{"compound": "WC-type NbN", "space_group": "No. 187", "system": "ε_biaxial = -0.5%, strain plane (0001)", "method": "DFT (LDA)", "density of states within about 0.4 eV of the Fermi energy [states/eV per atom]": 0.133}
{"compound": "Hf5TiN6", "space_group": "No. 123", "system": "point defect Zr_Hf (site 1 of 3), 20% Zr-doped", "method": "rSCAN", "density of states within about 0.4 eV of the Fermi energy [states/eV per atom]": 0.326}